At the LDA level, rhombohedral N$_4$NbTi$_3$ in R$\bar{3}$m, rhombohedral shows a density of states within about 0.4 eV of the Fermi level of 0.398 states/eV per atom.
At the rev-vdW-DF2 level, the (110) surface of chalcopyrite MgSiN2 in I-42d (6.5 Å film) shows an ionization energy of 5.49 eV.
At the PBE level, trigonal HfO$_8$SnTi$_2$ in P3m1, trigonal (remark: doubtful) shows a hole mass (harmonic mean over directions) of 1.589 m_e.
At the r2SCAN level, I substituting for Te in trigonal Te in P3221 (1 in 27) shows a substitution energy of 0.29 eV.